Ca7CuZn8O16 (Pmn21) by GGA-PBEsol => formation energy -2.04 eV per atom
TlNdO3 (Ibca) by r²SCAN => formation energy -2.15 eV per atom
Ca8Ta16O31 (Cm) by r²SCAN => formation energy -2.85 eV per atom
Sc12Co2RuSnSi2 (Immm) by r²SCAN => formation energy -0.52 eV per atom
Cr3H3SiCO6 (P-3) by r²SCAN+U+rVV10 => formation energy -1.83 eV per atom
Mo5TcGe6Si6 (P2/c) by r²SCAN => formation energy -0.27 eV per atom
K2Na4Sr12O15 (P-3m1) by r²SCAN+rVV10 => formation energy -2.55 eV per atom
Ti2Cr2C3 (C2/m) by r²SCAN => formation energy -0.54 eV per atom
KBa7Fe4S16 (Pm) by r²SCAN+rVV10 => formation energy -1.52 eV per atom
Hf2ZrC2N (Immm) by r²SCAN => formation energy -1.41 eV per atom
Ba21OSe6S8F12 (P-31m) by r²SCAN => formation energy -3.06 eV per atom
HfCo3B2 (P6/mmm) by r²SCAN => formation energy -0.49 eV per atom
Rb4Sr2ZrNbO7N (Pc) by r²SCAN+rVV10 => formation energy -2.46 eV per atom
Zr2AsN2 (C2/c) by r²SCAN => formation energy -1.52 eV per atom
Li4MgGa2SnO8 (P43212) by r²SCAN => formation energy -2.22 eV per atom
BaSrO2 (R-3m) by r²SCAN => formation energy -2.85 eV per atom